compound & space group & method & result \\
\hline
La[B(OH)4](SO4)·H2O & P-1 & r2SCAN+rVV10 shifted to the HSE06 gap & n at 589 nm along the indicatrix axis 33° from the crystallographic c axis 1.57; n(589 nm) at 37° from the b axis 1.59; principal refractive index at 589 nm (24° from a) 1.60 \\
CsTl$_{2}$Zn$_{2}$Cl$_{7}$ & No. 155 & r2SCAN+rVV10 shifted to the HSE06 gap & refractive index at 589 nm (E ⊥ c) 1.78; refractive index along the c axis at 589 nm 1.79 \\
Cs$_{2}$LiFeH$_{6}$ & No. 164 & r2SCAN shifted to the HSE06 gap & refractive index at 589 nm (E ⊥ c) 1.74; refractive index along the c axis at 589 nm 1.75 \\
AcFePtO6 & P312 & r2SCAN+U shifted to the HSE06 gap & refractive index at 589 nm (E ⊥ c) 2.85; refractive index along the c axis at 589 nm 2.14 \\
KSeO$_{2}$Cl & No. 11 & r2SCAN shifted to the HSE06 gap & n at 589 nm along the indicatrix axis 4° from the crystallographic c axis 1.68; b-axis refractive index at 589 nm 1.82; principal refractive index at 589 nm (axis close to the bc-plane normal) 2.53 \\
Ca2MnSnCl8 & P2/m & r2SCAN+U+rVV10 shifted to the HSE06 gap & principal refractive index at 589 nm (39° from a) 1.87; n at 589 nm along the indicatrix axis 38° from the crystallographic c axis 1.90; b-axis refractive index at 589 nm 1.94 \\
C$_{18}$H$_{26}$CuN$_{4}$O$_{4}$S$_{2}$ & No. 2 & r2SCAN+rVV10 shifted to the HSE06 gap & n(589 nm) at 27° from the b axis 1.61; principal refractive index at 589 nm (35° from a) 1.76; n at 589 nm along the indicatrix axis 36° from the crystallographic c axis 1.81 \\
NaSi & C2/c & r2SCAN shifted to the HSE06 gap & b-axis refractive index at 589 nm 3.79; principal refractive index at 589 nm (55° from a) 3.82; n at 589 nm along the indicatrix axis 27° from the crystallographic c axis 4.13 \\
C$_{3}$H$_{3}$N$_{5}$O$_{4}$ & No. 14 & r2SCAN+rVV10 shifted to the HSE06 gap & principal refractive index at 589 nm (33° from a) 1.63; n at 589 nm along the indicatrix axis 47° from the crystallographic c axis 1.80; b-axis refractive index at 589 nm 1.92 \\
BiP$_{3}$O$_{9}$ & No. 14 & r2SCAN shifted to the HSE06 gap & principal refractive index at 589 nm (11° from a) 1.73; b-axis refractive index at 589 nm 1.75; n at 589 nm along the indicatrix axis 14° from the crystallographic c axis 1.75 \\
Rb$_{4}$KCuSb$_{2}$ & No. 166 & r2SCAN+rVV10 shifted to the HSE06 gap & refractive index at 589 nm (E ⊥ c) 3.01; refractive index along the c axis at 589 nm 4.08 \\
LiCdPS4 & I-4 & r2SCAN shifted to the HSE06 gap & refractive index at 589 nm (E ⊥ c) 2.22; refractive index along the c axis at 589 nm 2.15 \\
Ba$_{2}$PmAg$_{5}$S$_{6}$ & No. 12 & r2SCAN shifted to the HSE06 gap & b-axis refractive index at 589 nm 2.65; principal refractive index at 589 nm (29° from a) 2.70; n at 589 nm along the indicatrix axis 34° from the crystallographic c axis 2.75 \\
In$_{4}$SnS$_{8}$ & No. 160 & r2SCAN shifted to the HSE06 gap & refractive index at 589 nm (E ⊥ c) 2.74; refractive index along the c axis at 589 nm 2.77 \\
FrAs4O6Cl & P6/mmm & r2SCAN+rVV10 shifted to the HSE06 gap & refractive index at 589 nm (E ⊥ c) 1.97; refractive index along the c axis at 589 nm 1.84 \\
SrMgB$_{12}$ & No. 123 & r2SCAN shifted to the HSE06 gap & refractive index at 589 nm (E ⊥ c) 3.06; refractive index along the c axis at 589 nm 3.05 \\